Calculated properties

formula, symmetry, case, functional, mean r2SCAN linear-response U [eV], "metal–ligand ⟨V⟩ (LR, r2SCAN) [eV]"
orthorhombic CsRb2VTe4, "Pnma, #62", element: V, r2SCAN+U+V, 5.15, 0.19